Computed values

crystal, case, method, remark, result
a free-standing (001) film of 12 cation layers cut from monoclinic (P21/c) Hf0.5Zr0.5O2, "Hf and Zr in alternate planes, bare", r2SCAN+rVV10, not checked against measurements, mean cation Bader charge in cation layer 7 (counted from the face with the higher vacuum level) 2.66 e; mean cation Bader charge in cation layer 8 (counted from the face with the higher vacuum level) 2.66 e; mean cation Bader charge in cation layer 9 (counted from the face with the higher vacuum level) 2.66 e; mean cation Bader charge in cation layer 10 (counted from the face with the higher vacuum level) 2.66 e; mean cation Bader charge in cation layer 11 (counted from the face with the higher vacuum level) 2.66 e; mean cation Bader charge in cation layer 12 (counted from the face with the higher vacuum level) 2.59 e
polar o-phase (Pca21) ZrO2 (101) film with 16 layers of metal ions and vacuum on both sides, "bare slab, polar direction along c, face labels follow the polarization of the bulk-truncated structure", r2SCAN+rVV10, "not checked against measurements; the film left that phase as it relaxed, and what it became depends on the search", mean cation Bader charge in cation layer 7 (counted from the polarization's positive face) 2.69 e; mean cation Bader charge in cation layer 8 (counted from the polarization's positive face) 2.69 e; mean cation Bader charge in cation layer 9 (counted from the polarization's positive face) 2.69 e; mean cation Bader charge in cation layer 10 (counted from the polarization's positive face) 2.69 e; mean cation Bader charge in cation layer 11 (counted from the polarization's positive face) 2.69 e; mean cation Bader charge in cation layer 12 (counted from the polarization's positive face) 2.69 e
a free-standing (101) film of 8 cation layers cut from polar orthorhombic (Pca21) HfO2, "polar axis c, with 1 HF taken up on each face per 36 Å² cell", r2SCAN+rVV10, not checked against measurements, mean cation Bader charge in cation layer 7 (counted from the polarization's positive face) 2.65 e; mean cation Bader charge in cation layer 8 (counted from the polarization's positive face) 2.65 e